Calculated properties

## Au5InSb [P4/mmm, No. 123]
DFT-r2SCAN results
E_form: -0.02 eV/atom

## Zr2S [P-3m1, No. 164]
PET-OMAD-S (machine-learned potential) results
elastic tensor component C44: 65.96 GPa
νH: 0.307
longitudinal wave velocity of the polycrystalline aggregate: 5.529 km s⁻¹
polycrystalline transverse sound velocity: 2.920 km s⁻¹
θD from elastic constants: 360.4 K

## CaTaIr2Al [I-4m2, No. 119]
DFT-PBEsol results
resistivity ρ at 300 K: 42.0 μΩ·cm

## KBa2BiO5 [Immm], -3% biaxial strain in the (010) plane, other dimensions held
MN12-SX results
calculated smallest direct gap: 3.432 eV

## Cs3SeO4H [P-43m, No. 215]
PBEsol+D3 results
bulk modulus K: 26 GPa

## Cd4ZnS2Te3 [R3m, No. 160]
PET-MAD-S 1.6 (machine-learned potential) results
shear modulus (VRH average): 16.63 GPa
Hill-averaged Young's modulus: 44.53 GPa
elastic tensor component C11: 71.82 GPa
elastic tensor component C12: 33.06 GPa
elastic tensor component C13: 31.52 GPa
elastic tensor component C33: 79.57 GPa

## In2Ga2PSb3 [Cm, No. 8]
DFT-r2SCAN results
minimum distance from Ga to its nearest neighbors: 2.374 Å
longest Ga–neighbour distance in the first coordination sphere: 2.687 Å

## BaZrSb2O8 [P-3m1]
PBEsol0 results
calculated smallest direct gap: 5.317 eV
shear modulus (VRH average): 26.18 GPa
Hill-averaged Young's modulus: 69.14 GPa
elastic tensor component C11: 124.0 GPa
elastic tensor component C12: 77.54 GPa
elastic tensor component C13: 26.78 GPa

## GeSi5 [P3m1, No. 156], biaxial ε∥ = -2.25%, (0001) plane
Tersoff (force field) results
energy relative to the unstrained structure: 13.96 meV per atom
mean in-plane stress σ∥ (positive = tensile): -4.981 GPa

## Ta2O5 [Cmmm], +2% biaxial strain in the (001) plane, other dimensions held
optB88-vdW results
calculated Eg: 2.16 eV
experimental value: unstrained Ta2O5 (phase not stated): band gap = 4.0 eV

## SrAl2O4 [C2]
MACE-MPA-0 (machine-learned potential) results
E_form: -3.20 eV/atom
experimental value: SrAl2O4 (P21): formation enthalpy = -2338.9 kJ/mol (298 K)

## CaAgSb [P63mc]
PBEsol+D3(BJ) results
E_form: -0.76 eV/atom

## Li2AgAsS4 [I-42m, No. 121]
AFQMC results
E_coh: 3.371 eV/atom

## Pb5S2Se2Te [R3m], -1% uniaxial strain along [0001]
DFT-PBEsol results
lowest q = 0 optical phonon frequency ν_opt (minus sign if imaginary): 31.17 cm^-1

## Heusler TiAu2In
DFT-PBEsol results
lattice parameter a: 6.560 Å
theoretical density: 13.09 g/cm³
mean NN distance: 2.841 Å
experimental value: a = 6.527 Å (Cu2AlMn type, powder, major phase of a two-phase alloy, X-ray diffraction)

## Cs2AlH5 [P4/mmm, No. 123]
PBEsol+D3(BJ) results
effective mass of electrons: 0.51 m_0